First-principles data

tetragonal Ba3HfO5 [P4/mmm]
functional: r2SCAN
electronic dielectric permittivity εel (r2SCAN meta-GGA): 4.01

triclinic C16H19 [P-1], (001) facet
functional: r2SCAN+rVV10
E_vac − E_VBM: 3.58 eV

hexagonal Cs2La4IrSi11 [P-6m2]
functional: r2SCAN
surface energy of the most stable facet and termination: 0.30 J m⁻²

rhombohedral As2S9 [R32]
functional: HSE06
calculated smallest direct band-gap energy Eg,dir: 3.14 eV